DFT results

## SmPt2B2C (P4/mmm, no. 123)
DFT (r2SCAN) results
density ρ: 12.13 g/cm³
E_hull (compound itself excluded from the hull): 68 meV per atom
N(EF): 0.31 per eV per atom

## cubic indium phosphide (F-43m, no. 216)
r2SCAN+rVV10 results
density ρ: 4.75 g/cm³
E_hull (compound itself excluded from the hull): -251 meV per atom
cohesive energy per atom: 3.45 eV atom⁻¹
lab value: density 4.81 g/cm³ (cubic, 300 K), cohesive energy 630 kJ/mol (heats of formation)

## CaCuAs (P63/mmc, no. 194)
r2SCAN+rVV10 results
density ρ: 5.05 g/cm³
E_hull (compound itself excluded from the hull): -86 meV per atom
cohesive energy per atom: 4.08 eV atom⁻¹

## Na4Mg3Sb2O10 (P1, no. 1)
DFT (r2SCAN) results
density ρ: 4.22 g/cm³
E_hull (compound itself excluded from the hull): 43 meV per atom
cohesive energy per atom: 4.42 eV atom⁻¹

## Pt2InSn2 (P63mc, no. 186)
DFT (r2SCAN) results
density ρ: 11.53 g/cm³
E_hull (compound itself excluded from the hull): 25 meV per atom
cohesive energy per atom: 4.61 eV atom⁻¹
N(EF): 0.29 per eV per atom

## Cd3Zn2Cl10 (R-3m)
DFT (r2SCAN) results
density ρ: 3.01 g/cm³
E_hull (compound itself excluded from the hull): 95 meV per atom
cohesive energy per atom: 2.56 eV atom⁻¹

## LaNiSb2 (P4/nmm, no. 129)
r2SCAN+rVV10 results
density ρ: 7.54 g/cm³
E_hull (compound itself excluded from the hull): 36 meV per atom
cohesive energy per atom: 4.54 eV atom⁻¹
N(EF): 0.65 per eV per atom

## Zr2Ni2SnSb (P-4m2, no. 115)
DFT (r2SCAN) results
density ρ: 7.86 g/cm³
E_hull (compound itself excluded from the hull): -3 meV per atom
cohesive energy per atom: 5.16 eV atom⁻¹
N(EF): 0.39 per eV per atom

## rubidium chloride (Pm-3m, no. 221)
r2SCAN+rVV10 results
density ρ: 3.42 g/cm³
E_hull (compound itself excluded from the hull): -357 meV per atom
cohesive energy per atom: 3.35 eV atom⁻¹
lab value: RbCl (Fm-3m): cohesive energy 639 kJ/mol, or 3.31 eV per atom (heats of formation); RbCl (NaCl type, Fm-3m): density 2.76 g/cm³

## silver aluminum sulfide (P3m1, no. 156)
DFT (r2SCAN) results
density ρ: 4.50 g/cm³
E_hull (compound itself excluded from the hull): 74 meV per atom
cohesive energy per atom: 3.93 eV atom⁻¹
lab value: AgAlS2 (chalcopyrite, I-42d): density 3.94 g/cm³

## CrB-type CaSi (Cmcm)
DFT (r2SCAN) results
density ρ: 2.39 g/cm³
cohesive energy per atom: 3.99 eV atom⁻¹
N(EF): 0.375 per eV per atom
lab value: density 2.39 g/cm³ (orthorhombic, 298 K)

## RaNiPdSi2 (Pbcm, no. 57)
r2SCAN+rVV10 results
density ρ: 6.84 g/cm³
E_hull (compound itself excluded from the hull): 12 meV per atom
cohesive energy per atom: 4.73 eV atom⁻¹
N(EF): 0.31 per eV per atom